First-principles data

r2SCAN+U gives MnO (R3m) an E_f of -1.9 eV/atom. Experimentally, MnO (cubic, Fm-3m) has a formation enthalpy of -385 kJ/mol (298 K). r²SCAN predicts that ZrBe2Si2 (I4/mmm) has an E_f of -0.2 eV/atom. r2SCAN+rVV10 predicts that Cs3TaTe5 (P6_3/m) has an E_f of -0.9 eV/atom. r²SCAN predicts that ordered GdMg0.4Cd0.6Ag2 (I4/mmm) has an E_f of -0.3 eV/atom. r²SCAN predicts that Y2NiPt (Amm2) has an E_f of -0.9 eV/atom. PBE predicts that CsZn2F5 (Fdd2) has an E_f of -2.4 eV/atom. r²SCAN gives CaPt2Si2 (I4/mmm) (spin-paired calculation) an E_f of -1.0 eV/atom. r²SCAN gives ZnS2O7 (P-1) an E_f of -1.4 eV/atom. r²SCAN gives LiBH4 (P2_1) an E_f of -0.4 eV/atom. In the lab, LiBH4 (orthorhombic, Pnma) shows a formation enthalpy of -191 kJ/mol, or -0.33 eV/atom. r²SCAN gives CrNbO2 (P-6m2) an E_f of -2.1 eV/atom. r2SCAN+U gives MgMnTeO6 (P312) an E_f of -1.9 eV/atom. r2SCAN+U predicts that MnV3O5 (P-1) has an E_f of -2.3 eV/atom. r²SCAN gives pyrite-type TiO2 (Pa-3) an E_f of -3.1 eV/atom. In the lab, TiO2 (phase not stated) shows a formation enthalpy of -944.7 kJ/mol (298 K). r2SCAN+rVV10 gives RbCu2Br3 (Cmcm) an E_f of -0.9 eV/atom. r²SCAN gives L21 UPd2In an E_f of -0.5 eV/atom. r²SCAN predicts that Ca2Fe3O8 (P-1) has an E_f of -2.1 eV/atom. r²SCAN predicts that LaAu2ZnSi (I4mm) has an E_f of -0.7 eV/atom. r2SCAN+rVV10 predicts that inverse perovskite Pr3InN has an E_f of -1.0 eV/atom. r²SCAN predicts that TiVMoB7 (R-3m) has an E_f of -0.7 eV/atom. r2SCAN+U gives Mn2F5 (P-1) an E_f of -2.9 eV/atom. r²SCAN gives BaNi2(AsO4)2 (R-3) an E_f of -1.7 eV/atom. r²SCAN predicts that NbSn12 (Cmmm) has an E_f of 0.1 eV/atom. r²SCAN predicts that Rb2NaLuF6 (Fm-3m) has an E_f of -3.6 eV/atom. r²SCAN predicts that BiCu2O4 (I4_1/a) has an E_f of -0.9 eV/atom. vdW-DF-cx gives PoTe2 (P-3m1) an E_f of 0.0 eV/atom. PBE predicts that In2Si2O7 (C2/m) has an E_f of -2.2 eV/atom. HSE06 gives HfO2 (C2/c) an E_f of -3.6 eV/atom. Measurements on HfO2 (monoclinic, P21/c) find a formation enthalpy of -1144.7 kJ/mol, or -3.9547 eV/atom (298 K). r2SCAN+rVV10 predicts that NaHg3O3Cl (R-3) has an E_f of -0.8 eV/atom. r²SCAN predicts that YReOs (P3m1) has an E_f of -0.3 eV/atom. r2SCAN+rVV10 gives RaCa5Bi4 (P-3m1) an E_f of -1.1 eV/atom. r²SCAN gives KRuAs (P4/nmm) an E_f of -0.5 eV/atom. PBE predicts that Y3Au2 (P4/mbm) has an E_f of -0.7 eV/atom.